With HSE06, we obtain for a vacancy of Ga next to interstitial H in zinc-blende GaP (space group F-43m) (charge -1, spin 1/2, about Cs symmetry, nucleus: P with 4 Ga at 2.36 to 2.38 Å, 3.8 Å from the atom with the most spin) (remark: the isotropic part lacks core polarization) a ³¹P principal hyperfine coupling constant (smallest in magnitude) of 17.9 MHz, a middle principal phosphorus-31 HFC value by magnitude of 18.7 MHz and a largest-magnitude principal value of the ³¹P hyperfine tensor of 66.2 MHz.